DFT results

## AlGaSe5 [#82], under 1 GPa pressure
DFT-PBEsol results
remark: without LO-TO splitting
top optical phonon: 373 cm-1

## SnHfSi2O8 [#10]
DFT-PBEsol results
bulk modulus: 250 GPa

## Cu8Ga [#139]
DFT-PBEsol results
volume: 12 Å³/atom

## Cs3AuBr2 [I4/mmm]
DFT-PBEsol results
energy of formation: -1.3 eV/atom

## In5SnBi3Te [#1]
DFT-PBEsol results
bulk modulus: 35 GPa

## RbK3Na2P2 [P3m1]
DFT-HSE06 results
remark: without LO-TO splitting
top optical phonon: 183 cm-1

## NaAgHgGeSSe3 [P1]
DFT-r2SCAN results
energy of formation: -0.5 eV/atom

## Ga2Se2Te [#166], biaxially strained by +1% in the (0001) plane, cell otherwise fixed
DFT (LDA) results
remark: without LO-TO splitting
top optical phonon: 225 cm-1

## Ga2NSb [#26]
MACE-MPA-0 (machine-learned potential) results
remark: doubtful: it relaxed to a cell whose proportions differ from the given one's by over 8%
lowest optical phonon at the zone centre (negative if imaginary): 46.12 cm⁻¹

## LaMn2Ge2N [#65], biaxial ε_∥ = +1%, (001) plane
DFT-PBEsol results
net moment: 0.0 μB/atom

## gallium tantalate [#216]
DFT-r2SCAN results
remark: without LO-TO splitting
top optical phonon: 1058 cm-1

## AgSbSe [Pnma]
HSE03 results
theoretical band gap: 0.5 eV